Computed values

1. breaking of the Si-N bond by F⁻(aq) in silicon nitride modeled as the cluster Si(OH)3-NHSiH3, explicit solvation by 4 further H2O, 1 mol dm⁻³ etchant, by an associative mechanism: PBE0-D3(BJ)/SMD//B3LYP-D4 (remark: this method missed its lab check) G(product complex) − G(separated reactants) at 25 °C -15.2 kJ/mol
2. pristine GaAs (110) facet, surface As atom (bonded to H and 3 Ga; 0.3 Å below the adsorbate-free surface's top heavy atom) beside the adsorbed product of the step NH3 → NH2* + H* (NH3 dissociates at a bond to H), 0.74 nm⁻² coverage: r2SCAN+rVV10 (remark: the product may have lower forms) length of the As–H bond 1.51 Å, distance from As to its nearest bonded Ga neighbour 2.43 Å, largest bonded As–Ga distance 2.56 Å
3. uncoated rutile-phase GeO2(110), ordered monolayer of the phosphonic acid C6H7O3P (R-PO(OH)2 → RPO3H* + H*, R = phenyl, H* on a surface anion): BEEF-vdW on rev-vdW-DF2 geometries (remark: not checked against measurements; sensitive to the slab's thickness; a small difference, which magnifies errors; at one density or more, a proton has passed between the heads, so the equation gives their average form) incremental reaction energy per added molecule (2.80 → 3.74 nm⁻², negative if exothermic) -0.7 eV
4. reaction IrCp(CO)2* → IrCp(CO)* + CO* on Ir(111) precovered with 5.6 CO per nm², A = 1.61 nm²: r2SCAN+rVV10//rev-vdW-DF2 (remark: the same calculation in rev-vdW-DF2 missed its lab check on clean surfaces' barriers; an adsorbate's ring lies on the surface, and has nearly left its metal) reaction barrier measured from the adsorbed reactant 0.20 eV
5. bare Pt(111) surface, surface Pt atom (bonded to H and 9 Pt, and to Si of the adsorbate; 0.2 Å above the adsorbate-free surface's top heavy atom) beside reacted SiH2I2 (split into SiH (on Pt), H (on Pt) and 2 × I (on Pt)), 0.94 nm⁻² coverage: PBEsol ΔSCF on r2SCAN+rVV10 geometries (remark: its lab check passed, but had no case like this; other products may be lower) binding energy of the Pt 4f7/2 photoemission line (zero at the Fermi level, calibrated using one measured line) 71.59 eV, Pt 4f7/2 binding energy shift relative to the substrate peak 0.53 eV
6. Si-terminated bare CoSi2(111) surface (outermost trilayer Si-Co-Si), C atom (bonded to 3 H and N) of intact adsorbed HNEtMe, 0.91 nm⁻² coverage: PBEsol ΔSCF on r2SCAN+rVV10 geometries (remark: its lab check passed, but had no case like this) binding energy of the C 1s photoemission line (zero at the Fermi level, calibrated using one measured line) 285.97 eV
7. NiSi in Pnma, randomly placed Cu atoms on Ni sites, 3.1 per 100 lattice sites, or 6% of the Ni sites: PBEsol typical Cu–Cu nearest-neighbor distance 4.15 Å, typical dNN(Cu→Ni) 2.62 Å, typical dNN(Cu→Si) 2.32 Å, typical Ni–Ni nearest-neighbor distance 2.64 Å, typical dNN(Ni→Si) 2.27 Å, typical Si–Si nearest-neighbor distance 2.65 Å
8. N_O with an additional F near the a-SiO2/a-InGaZnO4 interface, model 2, depth in a-InGaZnO4 = 1.5 Å, relative to interface 1: HSE06 (remark: one site in one model; the defect moves or rebonds away from this site; its depth differs with its charge) highest Hirshfeld atomic spin density, on N, q = +3 0.56 μ_B
9. Ga2O3 in the amorphous phase, Ga atom (with a share of the trapped electrons; neighbours O at 1.88, 1.92 and 1.93 Å; nearest metal Ga at 2.78 Å; 1.42 Å from the defect) at an O vacancy (charge 0; the missing O was bonded to 3 Ga; nearest metals Ga at 1.4 Å, Ga at 1.7 Å, Ga at 2.5 Å, Ga at 3.3 Å and Ga at 3.4 Å): LAK ΔSCF on r2SCAN geometries (remark: not checked against measurements; a learned potential made the glass) Ga 2p BE shift vs. mean Ga BE of the defect-free film -0.34 eV
10. a shorted capacitor of polar (Pca21) HfO2 (001) between Ti-ended TiN(111) electrodes, 8 cation planes thick, rock-salt TiN strained to fit the film, abrupt single-domain model, polarization counted from cubic fluorite, with 1/2 O removed and 1/2 N added for each outermost cation at its top interface, polarized away from the top interface: r2SCAN+rVV10 (remark: not checked against measurements) zero-field out-of-plane polarisation of the structure at the film centre, referenced to the cubic fluorite phase 52.1 μC/cm2, D-field in the middle of the film 51.5 μC/cm2, out-of-plane lattice strain in the center of the film relative to bulk under the same in-plane strain -0.1 %, bulk ⟨Δz⟩ (mean out-of-plane polar cation–anion offset) 0.29 Å
11. gaseous TeH(NHMe), name: hydrido(methylamido)tellurium: binary-encounter-Bethe (BEB) theory on Hartree-Fock orbitals with an ωB97M-V threshold (remark: this method missed its lab check) maximum of the total ionization cross section σ_ion(E) for electron collisions 10.6 Å²
12. a-InGaZnO (In:Ga:Zn = 1:2:1), In atom (with a share of the trapped electrons; neighbours O at 2.07, 2.16 and 2.23 Å; nearest metal Ga at 2.64 Å; 1.25 Å from the defect) at an O vacancy (charge 0; the missing O was bonded to 1 In, 1 Ga and 1 Zn; nearest metals In at 1.3 Å, Ga at 1.7 Å, Zn at 3.2 Å, In at 3.4 Å and Zn at 3.5 Å): HSE06 on r2SCAN geometries (remark: such values missed their lab check, which had only other elements; a learned potential made the glass; includes a lasting rearrangement of the glass) ¹¹⁵In nuclear quadrupole coupling constant (C_Q) -417 MHz, quadrupole asymmetry parameter η 0.74
13. antipolar orthorhombic (Pbca) Hf0.5Zr0.5O2 with Se on 6.25% of the anion sites, zero pressure, one Hf16Zr16O60Se4 SQS: r2SCAN+rVV10 (remark: not checked against measurements; the antipolar phase is strongly distorted) shortest lattice parameter of the pseudocubic cell 5.115 Å, median of the three pseudocubic lattice parameters 5.129 Å, longest cell edge in the pseudocubic setting 5.318 Å
14. a single Na adatom on bare TaC(100): rev-vdW-DF2 (remark: the same calculation in r2SCAN+rVV10 missed its lab check on metal adatoms; the program warned about an electronic state) adatom adsorption energy E_ads (gas-phase atom as zero, negative if bound) -1.248 eV
15. elementary step BH3* → BH2* + H* on (CH3)3CN-covered Mo(321) with 3.0 preadsorbed (CH3)3CN per nm², A = 1.67 nm²: r2SCAN+rVV10//rev-vdW-DF2 (remark: the same calculation in rev-vdW-DF2 missed its lab check on clean surfaces' barriers; the layer rearranges into a lower form than its reference; the layer has a lower arrangement that the search missed; counts from the reactant's rearranged layer; the search may have missed a lower arrangement of the layer) reaction barrier measured from the adsorbed reactant 0.01 eV, reverse reaction barrier with respect to separately adsorbed products 0.79 eV
16. gas-phase protolysis Ti(CH3)2Cp2 + CH3OH → Ti(CH3O)(CH3)2Cp + CpH: transition-state theory with Eckart tunneling on PW6B95-D3(BJ)//ωB97X-D3(BJ) (remark: the same calculation in ωB97M-V missed its lab check on rates; part of the path wasn't followed, so the barrier may be higher) log₁₀ of the rate coefficient in cm³ molecule⁻¹ s⁻¹ at 100 °C in the high-pressure limit -26.7, log₁₀ of the rate coefficient in cm³ molecule⁻¹ s⁻¹ at 200 °C in the high-pressure limit -24.1, log₁₀ of the rate coefficient in cm³ molecule⁻¹ s⁻¹ at 300 °C in the high-pressure limit -22.4, log₁₀ of the rate coefficient in cm³ molecule⁻¹ s⁻¹ at 400 °C in the high-pressure limit -21.1
17. ferroelectric orthorhombic HfO2, Al_{Hf}-F_{O} complex, charge -1, spin 1/2, on the O site with 3 Hf at a mean 2.10 Å, about C1 symmetry, nucleus: Hf with 7 O at 2.05 to 2.28 Å, 3.24 Å from the atom with the most spin: PBEsol on HSE06 geometries (remark: hardly checked against measurements for such a metal; this charge is never the stable one; the electron may be partly the host's own; the orbital term is left out, and may be large; the isotropic part lacks core polarization) ¹⁷⁷Hf isotropic hyperfine parameter a_iso 6.27 MHz, dipolar ¹⁷⁷Hf hyperfine coupling constant T (A∥ = a_iso + 2T) 7.83 MHz
18. clean C54 TiSi2(001) surface, C atom (bonded to 3 H and N; one of 6 alike) of intact adsorbed ZrCp(NMe2)3, 0.64 nm⁻² coverage: r2SCAN+rVV10 (remark: the thin slab distorts; the surface is metastable, as it has a lower form; at best metastable, as a reacted form is lower) distance from C to its nearest bonded H neighbour 1.09 Å, largest bonded C–H distance 1.10 Å, length of the C–N bond 1.48 Å, height relative to the topmost heavy atom of the surface before adsorption 3.0 Å
19. GaN(0001) at θ(Cl) = 0.75 ML with respect to top-layer Ga, reaction Ga* + Cl* + HCOOH(g) → Ga(HCOO)* + HCl(g) at a top Ga atom (originally bonded to 3 N and 2 Cl), cell area 1.05 nm²: r2SCAN+rVV10 (remark: not checked against measurements; the polar slab has an unscreened field) reaction energy of ligand uptake -0.67 eV
20. OH-terminated α-Al2O3(0001) with 15.3 bridging OH nm⁻², band of the torsion of CH3 bonded to Si (mixed with the skeletal bend at OH bonded to two Al; skeletal bend at Al bonded to six O; 4 modes per cell) at the reacting site before the step O-SiMe3* + AlMe3 → O-AlMe2* + SiMe4 (earlier: SiMe3(NMe2) binds at O-H and loses NMe2 as HNMe2), simulation cell of 1.4 nm²: r2SCAN+rVV10 (remark: such values missed their lab check in r2SCAN+rVV10; less sure, as it couples to atoms that were held) harmonic wavenumber of the lowest mode in the band 321 1/cm, ω_harm (highest mode of the band) 355 1/cm, ω_harm for an E-field along the surface normal 332 1/cm, harmonic wavenumber ν̃ probed by an in-plane electric field 348 1/cm
21. 2H-WSe2, O_{Se}-P_{Se} complex, 2H polytype, at the measured lattice, charge 0, C1 symmetry, local vibrational mode: the 2nd highest of 7: r2SCAN vibrational frequency in the harmonic approximation 493 1/cm, harmonic frequency ω with the defect oxygen atom labeled as ¹⁸O instead of ¹⁶O 466 1/cm
22. AlH(CH3)2 + HBr → AlH(CH3)Br + CH4 (gas-phase protonolysis): ωB97X-D3(BJ) activation entropy at 298 K and 1 bar relative to the separated reactants on the singlet surface -142.1 J/(mol K), zero-point energy of the singlet transition state relative to the separated reactants 3.7 kJ/mol
23. splitting of surface-bound NiCl2 into surface-bound NiCl and Cl on the Al/Ni-terminated (110) face of NiAl already carrying 22.4 adsorbed nickel atoms per square nanometer, A = 0.94 nm²: harmonic transition-state theory on rev-vdW-DF2 (remark: this method missed its lab check on clean surfaces' barriers; the surface itself rearranges; the layer rearranges into a higher form than its reference, and a lower one may exist; an adsorbed state may be short-lived; the layer rearranges into a lower form than its reference; the saddle has no imaginary mode on a rigid slab; the program warned about an electronic state; the saddle is mainly another motion than the bond's breaking) log10 kb (s⁻¹ per site, unit coverages) at 300 °C 9.4
24. ordered Mg0.25Zn0.75Se in No. 215, P_{i} defect, ordered alloy: DD-RSH-CAM (remark: a lower state may be missing; the guest may have taken a host atom's site; this method missed its lab check) trap level Et − Ev (3+/+) 0.72 eV, trap depth Ec − Et (3+/+) 2.65 eV